SevenNet-l3i5 (machine-learned potential) predicts that RhNi3 [I4/mmm] has an atomic volume of 11.8 Å^3/atom.
PBEsol predicts that a nickel atom occupying an iron lattice site (NiFe) in FeCo4 [P-6m2, hexagonal] (with 25% nickel) has a cell length a of 2.452 angstrom, a lattice constant c of 20.01 angstrom, a mean dopant–neighbour distance over the 12 closest atoms of 2.452 angstrom and a ΔV_atom/V_atom of 0.586 %.